DFT results

amorphous InGaZnO4 (cooled at 270 K/ps), Ga atom (bonded to 4 O; 3.32 Å from the defect) at interstitial H (charge -1; as a hydroxyl; nearest metals In at 2.5 Å, In at 2.5 Å, In at 2.8 Å, Zn at 2.8 Å and In at 3.0 Å) | r²SCAN (remark: not checked against measurements; a learned potential made the glass; metals trap two of the electrons, and in HSE06 such forms are almost never as stable as charge +1; without the cell's charged background, about 0.2 eV higher per unit of positive charge; with the core hole its sign may differ) | Ga 1s binding energy shift in the initial-state approximation, relative to the Ga mean in the pristine film 0.63 eV | defect-induced initial-state shift in the Ga 1s binding energy of the same atom -0.03 eV
amorphous multicomponent oxide with In, Ga and Zn cations in a mole ratio of 1:3:2, Ga atom (bonded to 4 O; 2.39 Å from the defect) at interstitial H (charge -1; as H on metal; nearest metals Ga at 1.6 Å, Ga at 2.4 Å, Zn at 2.4 Å, Ga at 2.8 Å and Zn at 2.9 Å) | r²SCAN (remark: not checked against measurements; a learned potential made the glass; usually not the lowest form at this charge; includes a lasting rearrangement of the glass; without the cell's charged background, about 0.2 eV higher per unit of positive charge; with the core hole its sign may differ) | Ga 1s binding energy shift in the initial-state approximation, relative to the Ga mean in the pristine film 0.07 eV | defect-induced initial-state shift in the Ga 1s binding energy of the same atom 0.20 eV